Computed values

Crystal, Case, Functional, Remark, Result
α-cristobalite SiO₂(101) slab with single (Q3) silanols at a coverage of 4.9 nm⁻², "Cl atom (in C10H10ClHf; bonded to Hf; accepting 2 H bonds from O) of the adsorbed product of the step O-H* + HfCp2Cl2 → O-Hf(C5H5)2Cl* + HCl, surface coverage 0.61 nm⁻²", PBEsol ΔSCF on r2SCAN+rVV10 geometries, not checked against measurements; the product may have lower forms, core-level Cl 2p3/2 binding-energy shift (relative to Cl bonded to Hf in gaseous HfCp2Cl2) 0.59 eV
pristine am-InGaZnO₄ surface, "Cl atom (bonded to Si; Cl-Si 2.09 Å; one of 2 alike) of intact adsorbed SiCl4, surface coverage 0.86 nm⁻²", HSE06 ΔSCF on r2SCAN+rVV10 geometries, "not checked against measurements; one small patch, and a learned potential made the glass; at best metastable, as a reacted form is lower", chemical shift ΔEb of the chlorine 2p3/2 binding energy relative to chlorine bonded to silicon in SiCl₄ vapour -1.53 eV
clean (-111) face of HfO₂ in the monoclinic phase, "Cl atom (bonded to Hf, and to Hf of the surface; one of 2 alike) of intact adsorbed HfCl4, surface coverage 0.76 nm⁻²", HSE06 ΔSCF on r2SCAN+rVV10 geometries, "not checked against measurements; partly dissociated, with a bond stretched by over 18%", chemical shift ΔEb of the chlorine 2p3/2 binding energy relative to chlorine bonded to hafnium in HfCl₄ vapour -2.34 eV
pristine Ir(111), "Cl atom (in Cl2Ti; bonded to Ti) of the adsorbed product of the step TiCl3* → TiCl2* + Cl* (earlier: TiCl4 dissociates at its bond to Cl), surface coverage 0.98 nm⁻²", RPBE ΔSCF on r2SCAN+rVV10 geometries, not checked against measurements; the product may have lower forms, Cl 2p3/2 core-electron binding energy shift (ΔCEBE) relative to Cl bound to Ti in an isolated TiCl₄ molecule once the adsorbate-free substrate's work function is added -2.50 eV